First-principles data

When a (010) slab of monoclinic Ge4SSeTe2 [Cm] (slab thickness = 10.0 Å) is calculated with DFT (r2SCAN), the ionization energy is 4.83 eV. When the (10-10) Ga<sub>5</sub>AlN<sub>6</sub> surface [P31m, no. 157] (9.5 Å film) is calculated with DFT (r2SCAN), the ionization energy is 6.11 eV.